Computed values

Within harmonic transition-state theory on optB88-vdW//rev-vdW-DF2, splitting of Al(CH₃)F* into co-products AlF* and CH₃* on the (110) face of molybdenum (remark: the same calculation in rev-vdW-DF2 missed its lab check on barriers; no saddle, as the path falls straight to the products) is found to have a log₁₀ of the forward rate constant kf (s⁻¹) at 200 °C of 10.8, a log₁₀ of the forward rate constant kf (s⁻¹) at 300 °C of 10.9, a log₁₀ of the forward rate constant kf (s⁻¹) at 400 °C of 11.0 and a log10 of the backward rate constant in site⁻¹ s⁻¹ at 300 °C and unit coverages of 7.1.
Within harmonic transition-state theory on r2SCAN+rVV10//rev-vdW-DF2, splitting of CCHC(O)CHCCHC* into co-products CCHCCHCO* and CHC* on the (0001) face of ruthenium (remark: the same calculation in rev-vdW-DF2 missed its lab check on barriers) is found to have a log₁₀ of the forward rate constant kf (s⁻¹) at 200 °C of 1.4, a log₁₀ of the forward rate constant kf (s⁻¹) at 300 °C of 3.6, a log₁₀ of the forward rate constant kf (s⁻¹) at 400 °C of 5.1 and a log10 of the backward rate constant in site⁻¹ s⁻¹ at 300 °C and unit coverages of 3.0.